monoclinic ZrO2, Sc_Zr–Y_Zr center, charge -1, spin 1/2, about C1 symmetry, nucleus: Zr with 7 O at 2.06 to 2.19 Å, 2.18 Å from the atom with the most spin; r2SCAN on HSE06 geometries (remark: this charge is never the stable one); ⁹¹Zr nuclear quadrupole coupling constant (NQCC) -24.3 MHz; net unpaired spin inside the atomic Voronoi polyhedron -0.016 electrons